Computed values

vdW-DF predicts that tetragonal Au2MgCa (P4/mmm) ([100]–[001] shear strain: +1.2%) has a theoretical band gap of 0.0 eV.
SCAN+rVV10 predicts that rhombohedral BiAsSeTe2 (R-3m) has a volume of 29 Å³ per atom.